Simulation summary

Compound; Space group; System; Theory; Remark; Result
aqueous cleavage of the Si-O bond of Si(CH3)3-OSi(OH)3 (a cluster model of a silylated oxide or low-k film) by water (helped by H2PO4⁻); -; direct mechanism with no adduct intermediate, 3 additional explicit waters, etchant concentration 1 mol/L; r2SCAN-D4/SMD//B3LYP-D4; "this method missed its lab check; the change with temperature is unreliable"; "log10(k_Eyring/s⁻¹) per bond at 80 °C with 1 mol/L etchant -4.1; log10(k_Eyring/s⁻¹) per bond at 160 °C with 1 mol/L etchant -3.0"
decomposition of surface-bound MoOI2 to surface-bound MoOI and iodine adatom on Mo(321); -; -; harmonic transition-state theory on rev-vdW-DF2; "this method missed its lab check on barriers; a bond is so stretched that an adsorbate may be little more than its pieces"; "log10 of the forward rate coefficient in s⁻¹ at 200 °C 11.4; log10 of the forward rate coefficient in s⁻¹ at 300 °C 11.5; log10 of the forward rate coefficient in s⁻¹ at 400 °C 11.6"
H3PO4 + S(GeH3)(GeH2OH) → P(O)(OH)2(OGeH2OH) + SH(GeH3) (in water); -; 1 M in pure H2O, no dissociation, no explicit solvent waters; PBE0-D3(BJ)/SMD//B3LYP-D4; checked against only a few measurements; Gibbs free energy of reaction at 25 °C 8.9 kJ/mol
Ta3I7; Cmce; -; r2SCAN+rVV10//rev-vdW-DF2; not checked against measurements; ΔEf (from solid Ta and I₂ gas) -0.83 eV atom⁻¹